rev-vdW-DF2 run on SnTi4S10 [C2/m], under biaxial strain of +3.6% in the (001) plane finished: theoretical energy gap = 0.2 eV
HSE06 run on HgZn2S2Te [I-4m2] finished: theoretical energy gap = 1.4 eV
GGA-PBEsol run on CuIrMoW [Pmm2], under an applied pressure of 10 GPa finished: theoretical energy gap = 0.0 eV
revM06 run on SiBr4 [I-43m], at 1 GPa finished: theoretical energy gap = 7.1 eV
HSE06 run on WNi3 [P63/mmc] finished: theoretical energy gap = 0.0 eV
r2SCAN0 run on CsNaZnS2 [C2/c], +3% uniaxial strain along [100] finished: theoretical energy gap = 4.5 eV
HSE06 run on IrSbP [P21/c], under biaxial strain of +1.6% in the (001) plane finished: theoretical energy gap = 1.5 eV
HSE12s run on ordered Fe3Ga0.5In0.5 [P4/mmm] (remark: doubtful: it relaxed to a cell whose proportions differ from the given one's by over 8%) finished: theoretical energy gap = 0.0 eV
GGA-PBEsol run on EuCuTeF [P4/nmm] finished: theoretical energy gap = 0.4 eV
HSE06 run on Al2W5Ti [P-4m2] finished: theoretical energy gap = 0.0 eV
QSGW run on SnCaC2O6 [R-3] finished: theoretical energy gap = 6.7 eV
HISS run on Au6MnHf [C2/m], uniaxial ε_[010] = +3.6%, ε⊥ = 0 finished: theoretical energy gap = 0.0 eV